compound  symmetry  case  functional  remark  result
4H-SiC  -  interstitial molybdenum atom (Mo$_{i}$), direction-averaged, 4H stacking, uncharged defect  PBEsol (partly with r2SCAN force constants) + T-matrix and Boltzmann transport  the same calculation in r2SCAN missed its lab check; rough, as it's largely extrapolated to long waves; from a small supercell, whose images affect the defect strongly; the force constants are rough  lattice thermal conductivity at 300 K (1e21 defects/cm³) 49.1 W/(m K)
MgO  -  boron-for-magnesium substitution (B$_{Mg}$), charge state +1, off-center B, free-carrier scattering neglected  PBEsol (partly with r2SCAN force constants) + T-matrix and Boltzmann transport  the same calculation in r2SCAN missed its lab check on dopants that give free carriers; the defect's scattering is probably a little low  lattice thermal conductivity at 300 K (1e17 defects/cm³) 54.2 W/(m K); lattice thermal conductivity at 300 K (1e18 defects/cm³) 54.0 W/(m K); lattice thermal conductivity at 300 K (1e19 defects/cm³) 52.0 W/(m K); lattice thermal conductivity at 300 K (1e20 defects/cm³) 40.4 W/(m K); lattice thermal conductivity at 300 K (1e21 defects/cm³) 21.0 W/(m K)
α-Al$_2$O$_3$  No. 167  tantalum-for-aluminum substitution (Ta$_{Al}$), q = +2, n$_{def}$ = 1 × 10²⁰ cm⁻³, no scattering by free carriers  PBEsol (partly with r2SCAN force constants) + T-matrix and Boltzmann transport  the same calculation in r2SCAN missed its lab check on dopants that give free carriers; the defect's scattering is probably a little low; may not be converged in the phonon mesh  lattice thermal conductivity at 300 K (perpendicular to c) 23.8 W/(m K); lattice thermal conductivity at 300 K (along c) 23.9 W/(m K)
GaN  -  arsenic-for-gallium substitution (As$_{Ga}$), direction-averaged value for charge-neutral defects  PBEsol (partly with r2SCAN force constants) + T-matrix and Boltzmann transport  the same calculation in r2SCAN missed its lab check  lattice thermal conductivity at 300 K (1e17 defects/cm³) 224 W/(m K); lattice thermal conductivity at 300 K (1e18 defects/cm³) 219 W/(m K); lattice thermal conductivity at 300 K (1e19 defects/cm³) 187 W/(m K); lattice thermal conductivity at 300 K (1e20 defects/cm³) 101 W/(m K); lattice thermal conductivity at 300 K (1e21 defects/cm³) 37.1 W/(m K)
zinc-blende BN  -  interstitial iron atom (Fe$_{i}$), q = +2, n$_{def}$ = 1 × 10²⁰ cm⁻³, no scattering by free carriers  PBEsol (partly with r2SCAN force constants) + T-matrix and Boltzmann transport  the same calculation in r2SCAN missed its lab check on dopants that give free carriers; the defect's scattering is probably a little low; from a small supercell, whose images affect the defect strongly; rough, as an atom is too loosely held to be harmonic  lattice thermal conductivity at 300 K (free paths limited by boundaries to 20 nm) 49.1 W/(m K); lattice thermal conductivity at 300 K (free paths limited by boundaries to 100 nm) 97.1 W/(m K); lattice thermal conductivity at 300 K (free paths limited by boundaries to 1000 nm) 133 W/(m K)
zinc-blende BP  F-43m  Sb on P's site, neutral  HSE06 (partly with r2SCAN force constants) + T-matrix and Boltzmann transport  the same calculation in r2SCAN missed its lab check  lattice thermal conductivity at 300 K (1e17 defects/cm³) 528 W/(m K); lattice thermal conductivity at 300 K (1e18 defects/cm³) 483 W/(m K); lattice thermal conductivity at 300 K (1e19 defects/cm³) 350 W/(m K); lattice thermal conductivity at 300 K (1e20 defects/cm³) 164 W/(m K); lattice thermal conductivity at 300 K (1e21 defects/cm³) 50.6 W/(m K)
C  Fd-3m  Ce on C's site, charge +2, no free-carrier scattering, 1e20 defects/cm³  r2SCAN + T-matrix and Boltzmann transport  this method missed its lab check on dopants that give free carriers  lattice thermal conductivity at 300 K (free paths limited by boundaries to 20 nm) 57.2 W/(m K); lattice thermal conductivity at 300 K (free paths limited by boundaries to 100 nm) 138 W/(m K); lattice thermal conductivity at 300 K (free paths limited by boundaries to 1000 nm) 228 W/(m K)
ZnInGaO$_4$  No. 160  arsenic-for-zinc substitution (As$_{Zn}$), ordered structure, charge state +1, phonon-carrier scattering neglected, directionally averaged  r2SCAN + T-matrix and Boltzmann transport  this method missed its lab check on dopants that give free carriers; the defect's scattering is probably a little low; the real, disordered material conducts heat much less well  lattice thermal conductivity at 300 K (1e17 defects/cm³) 24.7 W/(m K); lattice thermal conductivity at 300 K (1e18 defects/cm³) 24.6 W/(m K); lattice thermal conductivity at 300 K (1e19 defects/cm³) 23.2 W/(m K); lattice thermal conductivity at 300 K (1e20 defects/cm³) 17.6 W/(m K); lattice thermal conductivity at 300 K (1e21 defects/cm³) 9.07 W/(m K)